First-principles data

At the transition-state theory on HSE06-D3(BJ)//r²SCAN+rVV10 with a CCSD(T) cluster correction level, the etch step (*O)3SiF + HF(g) + NH3(g) → (*O)2SiF2 + *OH + NH3(g) (HF breaking the Si-O back bond, with NH3 as the proton's relay) on amorphous SiO₂ with a surface F coverage of 4.1 nm⁻² (fourfold-coordinated Si, initially 1.56 Å from F and 1.61/1.62/1.64 Å from its O neighbors, 1.64 Å bond dissociates, 1.45 nm² simulation cell) (remark: r2SCAN+rVV10 missed its lab check on barriers; one patch of a glass that a learned potential made; one site of one small amorphous model; the surface is metastable, as it has a lower form; this method's largest rise lies between other states) shows a log10 of the rate constant in s⁻¹ for reaction from the adsorbed state at 25 °C of 6.4, a log10 of the rate constant in s⁻¹ for reaction from the adsorbed state at 250 °C of 9.3 and a log10 of the rate constant in s⁻¹ for reaction from the adsorbed state at 600 °C of 10.8.